Computed values

[DFT-HSE06] wurtzite aluminium nitride [#186], Tc_{Al}, charge +2, spin 1, about C3v symmetry, nucleus: N with 1 Tc at 1.89 Å and 3 Al at 1.95 to 1.97 Å, 1.89 Å from the atom with the most spin, mean of 3 alike: nitrogen-14 hyperfine interaction tensor eigenvalue closest to zero = -0.83 MHz, nitrogen-14 hyperfine interaction tensor eigenvalue with the middle absolute value = 2.16 MHz, ¹⁴N hyperfine A-tensor eigenvalue with the largest absolute value = -4.55 MHz, core-polarization correction to the ¹⁴N Fermi-contact hyperfine coupling = -1.76 MHz